r2SCAN gives ordered Hf<sub>0.5</sub>Zr<sub>0.5</sub>N [C2/m] an average DOS within approximately ±0.4 eV of the Fermi level of 0.303 states/eV per atom.

OFR2 gives In5AlN4Sb2 [P3m1] an average DOS within approximately ±0.4 eV of the Fermi level of 0.252 states/eV per atom.

TM gives HfFe<sub>2</sub>Al [P4/mmm] (ordered, space group P4/mmm, 33% unlike pairs) an average DOS within approximately ±0.4 eV of the Fermi level of 1.163 states/eV per atom and a largest atomic spin magnetic moment of 0.200 μ_B.

rev-vdW-DF2 gives Zr<sub>3</sub>MoSe<sub>2</sub>Te<sub>6</sub> [P2/m] an average DOS within approximately ±0.4 eV of the Fermi level of 0.563 states/eV per atom.

TM predicts that V<sub>5</sub>B<sub>6</sub> [Cmmm] (ε<sub>biax</sub> = -1.2% in the (001) plane) has an average DOS within approximately ±0.4 eV of the Fermi level of 0.362 states/eV per atom.

MS1 predicts that ZnCuAl<sub>4</sub>O<sub>8</sub> [F-43m] (at p = 8 GPa) has an average DOS within approximately ±0.4 eV of the Fermi level of 0.222 states/eV per atom, a spin polarization near E<sub>F</sub> of -98.89 % and a largest atomic spin magnetic moment of 0.668 μ_B.

WC predicts that NiAu<sub>2</sub> [Cmmm] (Amm2 ordering) (remark: doubtful) has an average DOS within approximately ±0.4 eV of the Fermi level of 1.298 states/eV per atom.

r2SCAN+D3(BJ) gives C<sub>4</sub>N<sub>5</sub>Se<sub>3</sub> [P-1] (at p = 4.5 GPa) an average DOS within approximately ±0.4 eV of the Fermi level of 0.152 states/eV per atom.